Q: What does DFT-PBEsol give for Nb5Cr (Cmmm)?
A: The volume is 16 Å³/atom.

Task: estimate the MACE-MPA-0 (machine-learned potential) result for orthorhombic Ti5CrMn6 (Immm).
Answer: shear modulus (Hill average) 69.91 GPa, Young's modulus (Hill average) 185.1 GPa, Poisson's ratio (Hill average) 0.324, longitudinal speed of sound in a polycrystal 6.353 km/s, transverse speed of sound in a polycrystal 3.243 km/s and elastic Debye temperature 460.9 K